Computed values

ordered Ba0.5Sr0.5HfO3 [P4/mmm], biaxial ε_∥ = +0.8%, (001) plane by vdW-DF-cx -> energy relative to the unstrained structure 2.254 meV per atom, half-trace of the in-plane stress tensor (compression negative) 3.098 GPa